First-principles data

With r²SCAN+rVV10, we obtain for Rh on Ge's site in Ge4SeS3 (P-1) (an ordered alloy, on the 2i site with 2 S + 1 Se neighbours at a mean 2.48 Å) a nearest-neighbour distance dNN of Rh (neighbour: S), charge +1 of 2.38 Å, a Δr(Rh) from the lattice site, q = +1 of 0.87 Å, a nearest-neighbour distance dNN of Rh (neighbour: S), charge 0 of 2.35 Å, a Δr(Rh) from the lattice site, q = 0 of 0.86 Å, a nearest-neighbour distance dNN of Rh (neighbour: S), charge -2 of 2.32 Å and a Δr(Rh) from the lattice site, q = -2 of 0.96 Å.